DFT results

Within HSE, the carbon–carbon complex (C(B)–C(B)) in zinc-blende boron nitride (charge -1, spin 1/2, about C1 symmetry, nucleus: B with 4 N at 1.55 to 1.59 Å, 2.61 Å from the atom with the most spin) (remark: this charge is never the stable one; in a test radical the isotropic part was over 25% off the all-electron value) is found to have an isotropic ¹¹B hyperfine coupling a of 25.9 MHz and an axial ¹¹B hyperfine coupling b (A∥ = a + 2b) of 2.66 MHz.